1. TiSiC2 in P63mc: DFT-PBE CBM effective mass 0.37 m₀